Computed values

At the r2SCAN+rVV10//rev-vdW-DF2 level, CH3CH(CH3)OH* on Ir(111) bearing 2.5 pre-adsorbed N,N′-dimethylacetamidinate (Me-amd) ligands per nm² (1.61 nm² cell, Me-amd: N,N'-dimethylacetamidinate) (remark: the same calculation in rev-vdW-DF2 missed its lab check on clean surfaces; the clean surface's cell may differ in width; it binds differently on the clean surface) shows a change in adsorption energy from the clean surface (positive if weaker) of 0.22 eV.
According to RPBE//rev-vdW-DF2, chemisorbed atomic I on an Ru(0001) surface carrying 1.9 × 10¹⁴ cyclohexa-1,3-diene molecules per cm² (1.59 nm² cell, chd: 1,3-cyclohexadiene) (remark: the same calculation in rev-vdW-DF2 missed its lab check on clean surfaces; the clean surface's cell may differ in width) has a change in adsorption energy from the clean surface (positive if weaker) of 0.25 eV.
According to RPBE//rev-vdW-DF2, Mo(CH2CHCH2)Cp(CO)2 adsorbed on Mo(110) precovered with 9.1 NH per nm² (lateral cell area: 1.75 nm²) (remark: the same calculation in rev-vdW-DF2 missed its lab check on clean surfaces; it may split as it lands; the layer has a lower arrangement that the search missed) has a change in adsorption energy from the clean surface (positive if weaker) of 2.88 eV.
According to rev-vdW-DF2, CHOH on Cp-precovered Rh(111) (1.9 Cp/nm²) (lateral cell area: 1.57 nm²) (remark: this method missed its lab check on clean surfaces; the clean surface's cell may differ in width) has a change in adsorption energy from the clean surface (positive if weaker) of 0.03 eV.